At the r²SCAN+rVV10 level, the LaO(001) surface (Cm, No. 8) shows a surface energy of 0.8 J/m². According to DFT (r2SCAN), the B$_2$CuPt$_4$(10$\bar{1}$0) surface (P$\bar{3}$m1, No. 164) has a surface energy of 1.3 J/m². According to r²SCAN+rVV10, the AgAl$_2$In$_2$Li$_3$S$_{10}$Zn$_2$(301) surface (P1, No. 1) (remark: may be polar) has a surface energy of 0.7 J/m². According to DFT (r2SCAN), the Li$_7$PZn(01$\bar{1}$1) surface (P3m1, No. 156) has a surface energy of 0.5 J/m². According to r²SCAN+rVV10, the HfSb$_2$(001) surface (C2/m, No. 12) has a surface energy of 0.5 J/m². According to DFT (r2SCAN), the (311) surface of Ta2WCo3Ga2As (C222) (no spin) (remark: may be polar) has a surface energy of 2.5 J/m². At the DFT (r2SCAN) level, the pyrochlore Lu$_2$O$_7$Ti$_2$(111) surface shows a surface energy of 1.2 J/m². According to r²SCAN+rVV10, the (201) surface of Fe2Ti2TeSe (P-4m2) (no spin) (remark: may be polar) has a surface energy of 1.9 J/m². According to DFT (r2SCAN), the Ir$_3$Pa(111) surface (Pm$\bar{3}$m, No. 221) has a surface energy of 2.3 J/m². According to DFT (r2SCAN), the Mg$_4$O$_{16}$S$_3$Se(100) surface (P$\bar{4}$m2, No. 115) has a surface energy of 0.4 J/m². According to DFT (r2SCAN), the Au$_2$La$_2$O$_{10}$Ti$_3$(111) surface (Cmce, No. 64) (remark: may be polar) has a surface energy of 1.0 J/m². At the DFT (r2SCAN) level, the FeGa(112) surface (Pmna, No. 53) shows a surface energy of 1.3 J/m². At the DFT (r2SCAN) level, the Os$_2$ScV(111) surface (Fm$\bar{3}$m, No. 225) shows a surface energy of 3.0 J/m². At the r²SCAN+U level, the MoBO3(01-12) surface (R-3c) shows a surface energy of 1.6 J/m². At the DFT (r2SCAN) level, the As$_2$IrLaNi(112) surface (P4/nmm, No. 129) (without spin polarization) shows a surface energy of 0.9 J/m². At the DFT (r2SCAN) level, the BHf$_2$N(10$\bar{1}$3) surface (P6$_3$/mmc, No. 194) shows a surface energy of 2.5 J/m².